Simulation summary

A neutral H interstitial in Mn2RhSe4 [P1] (35-atom cell) was studied in LDA, where its N(E) within ~0.4 eV of EF equals 0.500 states/eV per atom, its spin polarization near EF equals -21.91 %, its total magnetization of the cell equals 2.73 Bohr magnetons and its maximum local spin moment equals 3.828 Bohr magnetons.
Within LDA, Ga(Ge) in tetragonal MnGe2 [I4/mcm, no. 140] (1 out of 16) is found to have a N(E) within ~0.4 eV of EF of 0.758 states/eV per atom, a spin polarization near EF of 12.76 %, a total magnetization of the cell of 9.764 Bohr magnetons and a maximum local spin moment of 1.349 Bohr magnetons.
Within HISS, W(Mo) (next to 2 N) in tetragonal Ta3Mo3CN3 [P4mm, no. 99] (1 out of 12) is found to have a N(E) within ~0.4 eV of EF of 0.270 states/eV per atom.
Within PBEsol, O(C) (site 2 of 8) in monoclinic Hf3Ta4NbC8 [Cm, no. 8] (1 out of 24) is found to have a N(E) within ~0.4 eV of EF of 0.272 states/eV per atom.